DFT results

| Compound | System | Theory | Remark | Highest occupied level of the slab's upper half (relative to vacuum) [eV] | Lowest unoccupied level of the slab's upper half (relative to vacuum) [eV] |
|---|---|---|---|---|---|
| (11-20) face of 4H-SiC, initially bare, after adsorbing 3.7 HF per square nanometre | 1.07 nm² cell | HSE06//r2SCAN+rVV10 | r2SCAN+rVV10 missed its lab check on level shifts | -6.59 | -3.89 |